Crystal, Symmetry, Case, Theory, Result
39R-SiC, R3m, "+2.25% uniaxial strain along [0001], other dimensions held", PBEsol, mean NN distance 1.894 Å; d_min(Si–first shell) 1.894 Å; longest Si bond length in the first coordination shell 1.927 Å
Ag₂W₃, Fmmm, "(100) plane strained biaxially by +2.4%, remaining dimensions unchanged", PBEsol, mean NN distance 2.737 Å; d_min(Ag–first shell) 2.771 Å; longest Ag bond length in the first coordination shell 3.339 Å
PdKCsF₆, F-43m, at the lattice parameters of CsKNiF₆, PBEsol, mean NN distance 2.169 Å; mean distance d_avg of the 6 nearest atoms from the Pd site 1.924 Å
HgNaBr₂, R-3m, at the lattice parameters of NaAuBr₂, r²SCAN, mean NN distance 2.888 Å; mean distance d_avg of the 6 nearest atoms from the Hg site 3.035 Å
BiAlO3, R3c, on the lattice of BiFeO3, PBEsol, mean NN distance 1.991 Å; mean distance d_avg of the 6 nearest atoms from the Al site 1.987 Å
SbVBr₈, P2, "(010) plane strained biaxially by -4.5%, remaining dimensions unchanged", PBE+D3(BJ), mean NN distance 2.470 Å; d_min(V–first shell) 2.312 Å; longest V bond length in the first coordination shell 2.598 Å
ordered WGe₀.₅Si₁.₅, Amm2, "(001) plane strained biaxially by -2.25%, remaining dimensions unchanged", PBEsol, mean NN distance 2.577 Å; d_min(Si–first shell) 2.565 Å; longest Si bond length in the first coordination shell 2.694 Å
SnZr₂HfO₈, C222, at the lattice parameters of HfZr₂TiO₈, r²SCAN, mean NN distance 2.031 Å; mean distance d_avg of the 6 nearest atoms from the Sn site 2.041 Å